Calculated properties

| crystal | symmetry | system | theory | remark | quadrupole coupling eQVzz/h of ²⁷Al [MHz] | net spin on the atom (in its Voronoi cell) [electrons] |
|---|---|---|---|---|---|---|
| wurtzite AlN | P63mc | Sn on Al's site, charge 0, spin 1/2, about Cs symmetry, nucleus: Al with 4 N at 1.88 to 1.89 Å, 3.06 Å from the atom with the most spin, mean of 2 alike | PBEsol on HSE06 geometries | this charge is never the stable one | -2.02 | 0.003 |
| α-Al2O3 | R-3c, No. 167 | Ga(Al)-Ga(Al) associate, charge +1, spin 1/2, about C1 symmetry, nucleus: Al with 6 O at 1.82 to 1.99 Å, 1.86 Å from the atom with the most spin | r2SCAN on HSE06 geometries | - | -2.83 | -0.007 |